First-principles data

crystal, symmetry, case, method, remark, result
YbH2O2Cl, P21/m, "(010) surface, 5.3 Å film", r2SCAN, -, extent of the slab's atomic coordinates along the surface normal 6.147 Å; minimum nearest-neighbour distance 0.960 Å
double hexagonal close-packed FeH, -, "(11-20) surface plane, thickness t = 5.2 Å", r2SCAN, -, extent of the slab's atomic coordinates along the surface normal 4.018 Å; minimum nearest-neighbour distance 1.757 Å
Cs4KH5, "R-3m, rhombohedral", "(11-20) surface plane, thickness t = 6.5 Å", HSE06, -, extent of the slab's atomic coordinates along the surface normal 4.440 Å; minimum nearest-neighbour distance 2.763 Å
KHSe3, "P-1, triclinic", "(100) surface plane, thickness t = 18.9 Å", PBEsol, -, extent of the slab's atomic coordinates along the surface normal 17.15 Å; minimum nearest-neighbour distance 1.503 Å
Cs2CrF6, "Fm-3m, cubic", "(110) surface plane, thickness t = 12.6 Å", r2SCAN, -, extent of the slab's atomic coordinates along the surface normal 11.88 Å
CsAsH, C2/m, "(010) surface, 8.5 Å film", HSE06, -, extent of the slab's atomic coordinates along the surface normal 5.776 Å; minimum nearest-neighbour distance 1.541 Å
beta-KBH4, -, "(001) surface plane, thickness t = 6.5 Å", HSE06, -, extent of the slab's atomic coordinates along the surface normal 4.773 Å; minimum nearest-neighbour distance 1.224 Å
LaOH, R-3m, "(11-20) surface, 4.0 Å film", HSE06, -, extent of the slab's atomic coordinates along the surface normal 2.039 Å; minimum nearest-neighbour distance 2.207 Å
NaAlH4, "I4_1/a, tetragonal", "(101) surface plane, thickness t = 9.0 Å", HSE06, -, extent of the slab's atomic coordinates along the surface normal 8.097 Å; minimum nearest-neighbour distance 1.618 Å
BaMgAsH, "P3m1, trigonal", "(11-20) surface plane, thickness t = 6.8 Å", HSE06, -, extent of the slab's atomic coordinates along the surface normal 6.493 Å; minimum nearest-neighbour distance 1.801 Å
CaPtH4, Immm, "(100) surface, 7.7 Å film", HSE06, -, extent of the slab's atomic coordinates along the surface normal 6.307 Å; minimum nearest-neighbour distance 1.633 Å
BaMgBiH, "P4/nmm, tetragonal", "(100) surface plane, thickness t = 4.7 Å", HSE06, -, extent of the slab's atomic coordinates along the surface normal 2.253 Å; minimum nearest-neighbour distance 2.505 Å
Rb2H2Te, "C2/c, monoclinic", "(010) surface plane, thickness t = 5.9 Å", HSE06, -, extent of the slab's atomic coordinates along the surface normal 5.306 Å; minimum nearest-neighbour distance 0.749 Å
Sc6FeSe2, "P-62m, hexagonal", "(10-10) surface plane, thickness t = 19.0 Å", r2SCAN, -, extent of the slab's atomic coordinates along the surface normal 17.45 Å
SrHOBr, "C2/m, monoclinic", "(010) surface plane, thickness t = 6.4 Å", HSE06, -, extent of the slab's atomic coordinates along the surface normal 4.791 Å; minimum nearest-neighbour distance 0.956 Å
K5HBr4, I4/mmm, "(100) surface, 9.2 Å film", r2SCAN, -, extent of the slab's atomic coordinates along the surface normal 7.479 Å; minimum nearest-neighbour distance 2.849 Å
NaCaCoH6, F-43m, "(110) surface, 9.8 Å film", HSE06, -, extent of the slab's atomic coordinates along the surface normal 9.379 Å; minimum nearest-neighbour distance 1.528 Å
IrAu2Zn5, "I4/mmm, tetragonal", "(100) surface plane, thickness t = 10.0 Å", r2SCAN, "doubtful: the cells may differ in a second way, such as a distortion that only some of them made, so their differences needn't come from the stated change", extent of the slab's atomic coordinates along the surface normal 8.513 Å
CsInBiH, P3m1, "(11-20) surface, 7.1 Å film", HSE06, -, extent of the slab's atomic coordinates along the surface normal 6.279 Å; minimum nearest-neighbour distance 1.793 Å
TlCdBr3, Pnma, "(010) surface, 8.2 Å film", PBEsol, doubtful: a label or description may not fit the structure that was computed, extent of the slab's atomic coordinates along the surface normal 8.903 Å
Ba4N2HBr, "R-3m, rhombohedral", "(11-20) surface plane, thickness t = 8.0 Å", r2SCAN, -, extent of the slab's atomic coordinates along the surface normal 7.413 Å; minimum nearest-neighbour distance 2.492 Å
AcOH, "F-43m, cubic", "(110) surface plane, thickness t = 10.3 Å", HSE06, -, extent of the slab's atomic coordinates along the surface normal 8.861 Å; minimum nearest-neighbour distance 2.386 Å
Rb2NaMnH6, "P-3m1, trigonal", "(11-20) surface plane, thickness t = 5.9 Å", HSE06, -, extent of the slab's atomic coordinates along the surface normal 4.794 Å; minimum nearest-neighbour distance 1.654 Å
Rb2NiH4, "I4/mmm, tetragonal", "(100) surface plane, thickness t = 5.9 Å", HSE06, -, extent of the slab's atomic coordinates along the surface normal 4.561 Å; minimum nearest-neighbour distance 1.514 Å